Calculated properties

Formula	Space group	Case	Functional	Remark	Effective mass of electrons [m₀]
GeO	Cmce, no. 64	-	r2SCAN+rVV10	-	0.39
PbZrO<sub>3</sub>	I4/m, no. 87	-	DFT (PBE)	-	0.42
LiAuTe	Fddd	-	PBE+D3(BJ)	-	0.37
Ba<sub>2</sub>SrZr<sub>2</sub>SnO<sub>9</sub>	P3m1, no. 156	+2% (0001) biaxial strain, out-of-plane dimension fixed	DFT (PBE)	-	0.85
TiSiC<sub>2</sub>	Pm, no. 6	-	r2SCAN meta-GGA	doubtful	0.65
SrH<sub>4</sub>As<sub>2</sub>O<sub>8</sub>	P-1, no. 2	-	DFT (PBEsol)	-	0.52
rock-salt CaS	Fm-3m	-	r2SCAN meta-GGA	-	0.42
GaAl5P6	P3m1	-	DFT-LDA	-	0.32
CaGa<sub>4</sub>O<sub>7</sub>	C2/c, no. 15	-2% biaxial strain parallel to (001)	DFT (PBE)	-	0.36
SnSi5C6	R3	-	GFN1-xTB (tight binding)	-	0.62
ordered In<sub>0.4</sub>Ga<sub>0.2</sub>Al<sub>0.4</sub>Sb	Cm, no. 8	-1.5% biaxial strain parallel to (001)	r2SCAN meta-GGA	-	0.06
AgBiF4	R-3m	-	DFT-LDA	-	0.80